formula	space group	functional	formation energy [eV/atom]
Ta2WFe	P4/mmm	MACE-MPA-0 (machine-learned potential)	-0.12
BaZn₂Bi₂	I4/mmm, No. 139	r2SCAN	-0.45